First-principles data

We ran r2SCAN on an O atom (bonded to 2 In, 1 Ga and 1 Zn; to 1 In, 1 Ga and 1 Zn without the defect; 3.55 Å from the defect) at an O vacancy (charge +2; the missing O was bonded to 1 Ga and 2 Zn; nearest metals Zn at 2.0 Å, Zn at 2.0 Å, Ga at 2.6 Å, Ga at 2.9 Å and In at 3.7 Å) in amorphous InGaZnO4 (remark: not checked against measurements; a learned potential made the glass; includes a lasting rearrangement of the glass; without the cell's charged background, about 0.2 eV higher per unit of positive charge; with the core hole its sign may differ) and found that its initial-state O 1s core-level shift (CLS) from the mean O binding energy in the defect-free film is 0.40 eV and its initial-state contribution to the O 1s binding energy shift, referenced to the same atom with no defect present is 0.19 eV.